With ωB97X-D3(BJ), we obtain for the encounter complex for gas-phase conversion of Hf(CH3)Cl3 and Al(CH3)3 into Hf(CH3)2Cl2 and Al(CH3)2Cl by ligand exchange (singlet state) a hafnium–chlorine distance for the bond that the reaction cleaves of 2.36 Å, a MBO of the Hf–Cl bond that breaks in the reaction of 1.17, an aluminum–carbon distance for the bond that the reaction cleaves of 2.04 Å, a MBO of the Al–C bond that breaks in the reaction of 0.74, a Hf–C distance (bond formed in the reaction) of 2.53 Å and a Mayer bond order of the new Hf–C bond made by the reaction of 0.44. With r2SCAN on r2SCAN+rVV10 geometries, we obtain for a C atom (bonded to 3 F and C; one of 2 alike) of intact adsorbed hexafluoroacetylacetone (enol) on hydroxylated hexagonal La2O3(0001) (10.0 OH/nm²) (adsorbed at an areal density of 0.83/nm²) (remark: one of several forms of this termination; the surface is metastable, as it has a lower form; a bond of the surface opens; a little less sure, as it converged slowly) a Bader charge on core-ionised C, counting the hole's positive charge of 0.90 e and an adsorbate's uptake of Bader electrons in response to core ionisation (overstates the charge transfer) of 0.18. Calculations on PH3(ads) → PH2(ads) + H(ads) on the Rh(100) surface with r2SCAN+rVV10//rev-vdW-DF2 (remark: the same calculation in rev-vdW-DF2 missed its lab check; the saddle is mainly another motion than the bond's breaking) yield an E_a from the adsorbed reactant of 0.01 eV and an energy of the activated complex relative to the reactant in the gas phase of -2.00 eV. Calculations on the gas-phase abstraction Rh(MeCp)(chd) + Br → Rh(cyclo[C(CH2)CHCHCHCH])(chd) + HBr (chd: 1,3-cyclohexadiene) with PBE0-D3(BJ)//ωB97X-D3(BJ) (remark: the same calculation in ωB97M-V missed its lab check on activation energies; the saddle lies below the separated products) yield an enthalpy of activation at 298 K (doublet pathway, from separated reactants) of -27.9 kJ mol⁻¹. Calculations on the reaction La-O-H* + SiH(NMe2)3 → La-O-SiH(NMe2)2* + HNMe2 (next cycle's ligand exchange; following O-H* + LaCp3 → O-La(C5H5)2* + CpH and then O-La(C5H5)2* + H2O → O-La(C5H5)(OH)* + CpH and then O-La(C5H5)(OH)* + H2O → O-La(OH)2* + CpH; the grafted La is bonded to two O and two OH of the surface) on α-cristobalite SiO2(101) with a single-silanol density of 4.9 nm⁻² (periodic cell with a 1.63 nm² cross section) with RPBE//r2SCAN+rVV10 (remark: r2SCAN+rVV10 missed its lab check on barriers; a higher saddle may lie on the way; the by-product is still bonded; the reference surface relaxed to a lower form; the starting fragment isn't quite the equation's) yield a reverse barrier height measured from the adsorbed product state of 0.56 eV and an overall energy barrier including desorption (largest rise from any state to a subsequent one) of 0.54 eV. Calculations on a surface Si atom (bonded to 3 Si, and to Cl of the adsorbate; 0.2 Å above the adsorbate-free surface's top heavy atom) beside reacted HCl (split into Cl (on Si) and H (on Si)) on clean Si(111)(2×2), adatom–rest-atom model (adsorbed at an areal density of 0.65/nm²) with HSE06 ΔSCF on r2SCAN+rVV10 geometries (remark: the real surface's full reconstruction is left out; other products may be lower) yield a Si 2p3/2 core ionization energy (relative to the vacuum level of the surface with no adsorbate, calibrated using one experimental peak) of 105.15 eV and an E_B(Si 2p3/2) − E_B(substrate Si 2p3/2) of 1.05 eV. Calculations on Mg segregated at the Σ5 (310)[001] symmetric tilt grain boundary in fcc Ir (Γ = 1/0.94 atoms/nm²) with r2SCAN (remark: not checked against measurements) yield a ΔE_seg,FS from substitutional bulk Ir, solute in as-cleaved position, negative if bound of -0.72 eV. With harmonic transition-state theory on rev-vdW-DF2, we obtain for Ni(CO)4_ad → Ni(CO)3_ad + CO_ad on Cl-precovered NiSi2(111) (Si-term., 7.8 Cl_ad/nm²) (simulation cell of 1.15 nm² in the surface plane) (remark: this method missed its lab check on clean surfaces' barriers; no saddle was found on the path; may be too fast, as any rise to the separated fragments isn't counted) a log₁₀ of the forward rate constant k_f (s⁻¹) at 200 °C of 2.6, a log₁₀ of the forward rate constant k_f (s⁻¹) at 300 °C of 5.1, a log₁₀ of the forward rate constant k_f (s⁻¹) at 400 °C of 6.8 and a log10 of the reactive sticking coefficient at 300 °C, neglecting site blocking by the layer of -8.9.